| crystal | case | functional | remark | result |
|---|---|---|---|---|
| aqueous cleavage of the Zn-O bond of Zn(OH)(H2O)2-OZn(OH)(H2O)2 (a cluster model of an oxide of In, Ga, Zn or Sn, such as IGZO or ITO) by water (helped by NH3) | with 3 extra water molecules treated explicitly, 1 mol L⁻¹ etchant, via hydrolysis | PBE0-D3(BJ)/SMD//B3LYP-D4 | this method missed its lab check; includes the metal's uptake of water; the metal may hold too few waters; forms with a further bridge, which can be much lower, were left out | Gibbs energy of the transition state relative to the separated reactants (Zn-O breaks, 25 °C) 13.9 kJ/mol |
| wet-etch step in which HBr in water breaks the Ge-Se bond of the GeSe cluster model GeH2(OH)-SeGeH3 | direct reaction with 1 M pre-associated etchant without forming an adduct, 3 extra explicit solvent waters | ωB97M-V/C-PCM//B3LYP-D4 | this method missed its lab check; the vibrations don't confirm a saddle | Gibbs energy of the transition state relative to the separated reactants (Ge-Br forms and Ge-Se breaks, 25 °C) 77.9 kJ/mol |